DFT results

Within r2SCAN+rVV10, KCdN3O6 (R3) is found to have a net moment of 0.00 μB/atom.
Li2NiO3 (C2/m) was studied in r2SCAN+U, where its net moment equals 0.00 μB/atom.
Within r2SCAN, GaZnCuSe3 (Cm) is found to have a net moment of 0.00 μB/atom.
Within r2SCANh, V2BiTbO8 (I-4m2) (remark: 4f moments left out) is found to have a net moment of 0.00 μB/atom.
Al2Pt5Pd5 (C2/m) was studied in r2SCAN, where its net moment equals 0.00 μB/atom.
Within r2SCAN, Dy5InGe2 (I4/mcm) (remark: 4f moments left out; the magnetic order is undecided) is found to have a net moment of 0.09 μB/atom.
PbCu3Ni4V16O48 (C2) was studied in r2SCAN (remark: the magnetic order is undecided), where its net moment equals 0.12 μB/atom.
wurtzite gallium monoarsenide (P6_3mc) was studied in r2SCAN, where its net moment equals 0.00 μB/atom.
Within r2SCAN, manganese(II) aluminate spinel is found to have a net moment of 0.00 μB/atom.
Within PBEsol, SrGe7P10 (P1) is found to have a net moment of 0.00 μB/atom.
Within r2SCAN, PdSi15B8P8 (C2) is found to have a net moment of 0.00 μB/atom.
NbMn2S6 (P-31m) was studied in r2SCAN+rVV10 (remark: the magnetic order is undecided), where its net moment equals 0.00 μB/atom.
Within r2SCAN, EuIrIn2 (Cmcm) is found to have a net moment of 1.73 μB/atom.
ScCaSb (I4/mmm) was studied in r2SCAN+rVV10 (remark: the magnetic order is undecided), where its net moment equals 0.25 μB/atom.
Within r2SCAN+U+rVV10, Si2Te (P-1) is found to have a net moment of 0.00 μB/atom.
ZrVO4 (P2/c) was studied in r2SCAN, where its net moment equals 0.00 μB/atom.